crystal & space group & system & theory & remark & result \\
\hline
ZnF2 (110) surface & - & reaction ZnCl* + F* + SiCl4(g) → ZnCl2* + SiFCl3(g) at a top Zn atom (originally bonded to 5 F), in-plane supercell area: 1.65 nm2 & RPBE//r2SCAN+rVV10 & not checked against measurements; a state may be metastable & ΔE of ligand uptake -0.43 eV \\
diamond cubic elemental silicon & Fd-3m, cubic & S_Si center, defect charge +2, carrier-phonon scattering not included & HSE06 (partly with r2SCAN force constants) + T-matrix and Boltzmann transport & the same calculation in r2SCAN missed its lab check on dopants that give free carriers; from a small supercell, whose images affect the defect strongly & critical defect concentration for a 10% drop in κ_L at 300 K 3e+19 cm⁻³; critical defect concentration for a 50% drop in κ_L at 300 K 5.4e+20 cm⁻³ \\
α-quartz silicon(IV) oxide & - & Si_i center, ground-state structure at each charge state q & DD-r2SCAN & a doubtful state; depends on the cell's size; not checked against measurements & pressure derivative of the (+2/+1) level position above the valence-band maximum 112 meV/GPa; linear pressure coefficient of E_CBM − ε(+2/+1) 17 meV/GPa \\
amorphous Si3N4 with surface densities of 4.3 NH2 and 4.3 NH per nm² & - & reaction N-H* + Hf(NMe2)4 → N-Hf(NMe2)3* + HNMe2 (Hf(NMe2)4 = tetrakis(dimethylamido)hafnium) at a full inhibitor layer of benzotriazole (bound by benzotriazole + NH2* → C6H4N3* + NH3; 3.4 per nm²), 1.16 nm² periodic slab model & HSE06-D3(BJ)//r2SCAN+rVV10 & not checked against measurements; from a constrained structure, not a true saddle; its edge-sharing tetrahedra may be unusually reactive; one patch of a glass that a learned potential made; the slab has a lower form & apparent activation energy relative to the separated reactants 3.63 eV; E_a from the adsorbed state 4.39 eV; inhibitor-induced shift in transition-state energy (inhibited minus uninhibited surface, each at its best site) 4.56 eV \\
the aqueous equilibrium [Zn(C6H4O2)(H2O)4] ⇌ [Zn(C6H4O2)(OH)(H2O)]⁻ + 2 H2O + H⁺ & - & ligand, in any protonation state: catecholate & DLPNO-CCSD(T)/CBS//B3LYP-D4 plus ωB97M-V/SMD solvation with no outer waters and a literature proton hydration energy & the same calculation in ωB97M-V/SMD missed its lab check; the method's mean absolute error on like measurements is 4.4 log units & −log K_a at 25 °C 5.8 \\
amorphous multicomponent oxide with In, Ga and Zn cations in a mole ratio of 2:3:1 & - & Ga atom (bonded to 5 O at 1.86 to 2.04 Å), pristine structure from quench run 2 & LAK on r2SCAN geometries & such values missed their lab check; a learned potential made the glass & ⁷¹Ga C_Q 15.4 MHz \\
4H-carborundum & - & Rh_i center, total magnetic moment 1 μB for q = 0 and 0 μB for q = -1 & HSE06 & - & ΔQ (0/-1) 3.80 amu^½ Å; ΔR_max between charge states 0 and -1 0.37 Å \\
dissociative attachment of a free electron to an isolated ZnS molecule producing Zn and S⁻ & - & - & B2GP-PLYP-D3(BJ)//ωB97X-D3(BJ) & not checked against measurements & 0 K thermochemical limit for the reaction -0.65 eV \\